Calculated properties

Within r2SCAN+rVV10, BeZnTe₂(110) surface (I4̄2d, tetragonal) is found to have a surface energy of 0.50 J/m2. Within r2SCAN, the (3-1-21) surface of Zn3BeSi2O8 (R3) is found to have a surface energy of 1.25 J/m2. Within r2SCAN, Zr₅Cl₄(0001) surface (P3̄m1, trigonal) is found to have a surface energy of 0.03 J/m2. Within r2SCAN, Tl₆CdZr(112) surface (P4/mmm, tetragonal) is found to have a surface energy of 0.42 J/m2. Ag₂Mg₅Sb₄(112) surface (I4̄, tetragonal) was studied in r2SCAN, where its surface energy equals 0.43 J/m2. Within r2SCAN+rVV10, MoKOCl₂F₃(101) surface (P1̄, triclinic) is found to have a surface energy of 0.19 J/m2. Within r2SCAN+rVV10, Sb₂Se₂S(301) surface (Pnma, orthorhombic) is found to have a surface energy of 0.25 J/m2. Within r2SCAN, TiZr₃Pb₄O₁₂(101̄1) surface (R3m, rhombohedral) is found to have a surface energy of 1.07 J/m2. TaKO₂F(011̄1) surface (P3₁21, trigonal) was studied in r2SCAN, where its surface energy equals 0.73 J/m2. Within r2SCAN+rVV10, GaLiGeSi₄As₂(0001) surface (P3m1, trigonal) is found to have a surface energy of 0.34 J/m2. AuCd-type IrMo(011) surface was studied in r2SCAN, where its surface energy equals 2.92 J/m2. BaHfB₂O₆(0001) surface (R3̄, rhombohedral) was studied in r2SCAN (remark: may be polar), where its surface energy equals 1.93 J/m2.